Simulation summary

crystal & symmetry & method & result \\
\hline
orthorhombic perchlorate of potash & - & DFT (r2SCAN) & n-type DOS effective mass 0.61 m_e; conduction-band effective DOS at room temperature 1.2e+19 cm^-3; E$_{CB2}$ − E$_{CB1}$ 0.97 eV; effective mass of holes 12 m_e; m*$_{DOS}$,h 17 m_e; N$_{v}$ at room temperature 1.7e+21 cm^-3 \\
monoclinic Ag$_{3}$SnP$_{7}$ & P2$_{1}$/m & r2SCAN shifted to the HSE06 gap & RI at 589 nm (50° from the c axis) 4.25; refractive index for 589 nm light polarised at an angle of 32° to the a-axis 4.89; n (E ∥ b, λ = 589 nm) 5.69 \\
orthorhombic PrSiP$_{3}$ & Pna2$_{1}$ & DFT (r2SCAN) & hole mass along the a-axis 0.37 m_e; effective hole mass along the crystallographic c axis 0.79 m_e; effective hole mass parallel to b 1.2 m_e \\
monoclinic NaFe$_{2}$Br$_{6}$ & C2 & r2SCAN+U+rVV10 & average Bader charge of Na 0.87 e; average Bader charge of Fe 1.31 e; average Bader charge of Br -0.58 e \\